[WC] BaAg4Sb2 (barium silver antimonide) [P4_2/mnm, tetragonal], (100) slab, 12.7 Å thick film: work function = 4.16 eV
[HSE06] Hf5C4N [I4/m], (001) surface, 9.2 Å film: work function = 3.48 eV